First-principles data

Within r2SCAN+rVV10, Zn2AgKCl6 in C2/c is found to have a calculated band-gap energy of 3.23 eV. C13H10BrN3O2 in P-1 was studied in r2SCAN+rVV10, where its calculated band-gap energy equals 3.18 eV. Within r2SCAN+rVV10, HgSr2O2I2 in C2/m is found to have a calculated band-gap energy of 3.23 eV. CdI2-type titanium(II) chloride was studied in HSE, where its calculated band-gap energy equals 2.61 eV. Within r2SCAN+U, FeMg14CuO16 in Pmmm is found to have a calculated band-gap energy of 0.00 eV. Within HSE, ZnEuCsTe3 in Cmcm is found to have a calculated band-gap energy of 0.00 eV. AlFeF6 in P-31c was studied in HSE, where its calculated band-gap energy equals 5.55 eV. Within r²SCAN, Ni21Si2B6 in Fm-3m is found to have a calculated band-gap energy of 0.00 eV. Within HSE, Ga10PtSr3O20 in C2/m is found to have a calculated band-gap energy of 3.78 eV. Within HSE, Sr5Si2P6 in Pbam is found to have a calculated band-gap energy of 0.86 eV. Within HSE, TcAg2F8 in C2/m is found to have a calculated band-gap energy of 0.00 eV. Measurements on ZrSeS (P-3m1) find a band gap of 1.46 eV (single crystal, n-type, approximate). Within HSE, ZrSeS in P21/m is found to have a calculated band-gap energy of 1.29 eV. Within r²SCAN, In3Au2AgY2Ba in Amm2 is found to have a calculated band-gap energy of 0.00 eV. Within HSE, CrTl3Sb2Se6 in C2/m is found to have a calculated band-gap energy of 0.59 eV. Within HSE, NaFe3Al6Si6O21(BO3)3F in R3m is found to have a calculated band-gap energy of 3.87 eV. Ca3Cr2Si4O14 in C2/c was studied in HSE, where its calculated band-gap energy equals 4.33 eV. PuPbAg2Br8 in P-1 was studied in r2SCAN+U, where its calculated band-gap energy equals 0.31 eV. Within r²SCAN, VPbRbO4 in P21/m is found to have a calculated band-gap energy of 3.83 eV. Within HSE, Y2LiNaTe4 in P2/m is found to have a calculated band-gap energy of 1.73 eV. TaLaCa2O6 in C2/m was studied in HSE, where its calculated band-gap energy equals 4.94 eV. Within HSE, C8H20N4P2S2 in P21/c is found to have a calculated band-gap energy of 3.84 eV. Within HSE, RhNiO2 in R-3m is found to have a calculated band-gap energy of 0.00 eV. Within HSE, alpha-AlCaBaF7 is found to have a calculated band-gap energy of 9.50 eV. VSrF7 in P21/m was studied in HSE, where its calculated band-gap energy equals 4.23 eV.